Calculated properties

With PBEsol on HSE06 geometries, we obtain for the Al-Ca pair (Al_Ga–Ca_Ga) in β-gallium oxide (charge 0, spin 1/2, on the Ga site with 6 O at a mean 2.00 Å and the Ga site with 6 O at a mean 2.00 Å, about C1 symmetry, nucleus: Al with 6 O at 1.88 to 1.96 Å, part of the defect, 1.96 Å from the atom with the most spin) an aluminum-27 nuclear quadrupole coupling eQV_zz/h of 2.16 MHz and a Voronoi atomic spin population ρ of -0.004 electrons.

With r2SCAN ΔSCF, we obtain for a Pd-on-Ga substitution (Pd_Ga) in CuAu-type In0.5Ga0.5As (In and Ga in alternate (001) planes (the real alloy is mostly random), charge +1, atom: In with 4 As at 2.63 to 2.67 Å, 4.0 Å from the defect) (remark: such values missed their lab check, which had only other elements; one k-point can split like atoms by about 0.3 eV; less sure, as charge may have moved towards the hole) an In 3d XPS chemical shift relative to the defect-free host of 0.11 eV and a final-state term of the In 3d CLS (referenced to the defect-free bulk) of -0.07 eV.

Calculations on an N vacancy near the interface of HfO2 on GaN(0001) (6.2 Å into the GaN from interface 2, the N face, (000-1), of GaN against HfO2, at a site bonded to 4 Ga) with hybrid DFT (HSE06) (remark: one site in one model; this method missed its lab check) yield an effective electron correlation energy, U_eff, of the defect in charge state +2 of -0.15 eV, an effective electron correlation energy, U_eff, of the defect in charge state +1 of 2.58 eV and an effective electron correlation energy, U_eff, of the defect in charge state 0 of 0.01 eV.

With DFT (PBEsol), we obtain for Zn 5-mer on clean Si(100) reconstructed p(2×2) with buckled dimers (unreacted with the surface) (remark: the same calculation in r2SCAN+rVV10 missed its lab check) an E(heaped or upright) − E(flat-lying) of 0.73 eV.

Calculations on the aqueous conversion of [Ba(C2H5O7P2)(H2O)6]⁻ (distorted dodecahedral, singlet, ligand bound by 2 phosphoryl O, protonated at alcohol O and phosphoryl O) to [Ba(C2H5O7P2)(H2O)7]⁻ (capped square antiprismatic, singlet, ligand bound by 2 phosphoryl O, protonated at alcohol O and phosphoryl O) (balanced by liquid water; ligand, in any protonation state: 1-hydroxyethane-1,1-diphosphonate) with ωB97M-V/SMD//B3LYP-D4 with no outer waters (remark: not checked against measurements) yield a ΔG° at 25 °C of 13.7 kJ/mol.

With PBEsol on HSE06 geometries, we obtain for Al on Y's site next to a vacancy of O in cubic Y2O3 (Ia-3) (charge +1, spin 1/2, on the Y site with 6 O at a mean 2.28 Å, about C1 symmetry, nucleus: O with 1 Al at 1.87 Å and 3 Y at 2.37 to 2.53 Å, 2.37 Å from the atom with the most spin) a ¹⁷O isotropic hyperfine coupling constant of -15.8 MHz, an axial component of the ¹⁷O hyperfine tensor, (A∥ − A_iso)/2 of -1.70 MHz, a ¹⁷O C_Q of -2.40 MHz and a Voronoi atomic spin population ρ of 0.037 electrons.

Calculations on the Mg-C pair (Mg_C–C_i) in cubic diamond (carbon) (charge -1, spin 1/2, about Cs symmetry) with DD-PBE0 on HSE06 geometries yield an integrated spin density summed over all C sites of 1.00 electrons and an integrated spin density summed over all Mg sites of 0.00 electrons.

With DFT (r2SCAN), we obtain for an In atom (bonded to 6 O; 3.27 Å from the defect) at an O vacancy with one H 2.0 Å away (charge -1; as H on metal; the missing O was bonded to 1 In and 2 Ga; the metals nearest to the vacant site are In at 1.5 Å, Ga at 2.0 Å, Ga at 2.6 Å, Zn at 3.3 Å and Ga at 3.4 Å) in amorphous In-Ga-Zn-O (In:Ga:Zn = 2:3:1) (remark: not checked against measurements; a learned potential made the glass; it may ionize in a larger cell; metals trap two of the electrons, and in HSE06 such forms are almost never as stable as charge +1; without the cell's charged background, about 0.2 eV higher per unit of positive charge; with the core hole its sign may differ) an initial-state In 1s core-level binding energy shift relative to the In average in the defect-free film of 0.03 eV and an initial-state chemical shift of the In 1s XPS binding energy from the same atom's defect-free value of 0.07 eV.

With hybrid DFT (HSE06), we obtain for the Ca-vacancy pair (Ca_Zr–V_O) in monoclinic zirconia (P2_1/c) (in its lowest form at each charge) (remark: the supercell may bias an open shell's anisotropy; not checked against measurements) a change in charged-state formation energy at E_F = VBM, q = -1, hydrostatic ΔV/V = -1.5% of 105 meV, a change in charged-state formation energy at E_F = VBM, q = -1, hydrostatic ΔV/V = +1.5% of -88 meV, an E_form(ε_biax = -2%) − E_form(ε_biax = 0), (001) plane, q = -1, E_F = E_V of 202 meV, an E_form(ε_biax = +2%) − E_form(ε_biax = 0), (001) plane, q = -1, E_F = E_V of -200 meV, a strain-induced shift in formation energy for charge state q = -1 with E_F at the valence band maximum, uniaxial stress along [100], ε = -1% of 71 meV and a strain-induced shift in formation energy for charge state q = -1 with E_F at the valence band maximum, uniaxial stress along [100], ε = +1% of -72 meV.

Calculations on an O atom (bonded to 2 Al at 1.74 to 1.76 Å and 1 Zn at 1.93 Å; bonded to the added Zn; 3.1 Å into the amorphous Al2O3 from the interface) at Zn on Al's site (charge -1; 2.1 Å into the amorphous Al2O3 from the interface) in a stack of amorphous Al2O3 on an amorphous InGaZn4O7 substrate with hybrid DFT (HSE06) (remark: one small model of the interface) yield an oxygen partial atomic charge (IAO scheme, ground state) of -1.00 e.

With rev-vdW-DF2, we obtain for an ordered monolayer of C6H6O (R-OH → RO* + ½ H2, R = phenyl) on bare Au(111) (4.58 molecules per nm², 2 per cell) (remark: without the herringbone reconstruction) a number of adsorbate–surface bonds averaged over the molecules of 2 per molecule and an avg. bond length, adsorbate O to substrate Au of 2.34 Å.

Calculations on the gas-phase protolysis MoH2(EtCp)2 + HI → MoH2(EtCp)I + EtCpH (EtCpH: 1-ethylcyclopentadiene) with transition-state theory with Eckart tunneling on r2SCAN-D4//ωB97X-D3(BJ) (remark: the same calculation in ωB97M-V missed its lab check on rates) yield a log10 k_HPL at 100 °C (k in cm³/molecule/s) of -36.4, a log10 k_HPL at 200 °C (k in cm³/molecule/s) of -31.6, a log10 k_HPL at 300 °C (k in cm³/molecule/s) of -28.5 and a log10 k_HPL at 400 °C (k in cm³/molecule/s) of -26.2.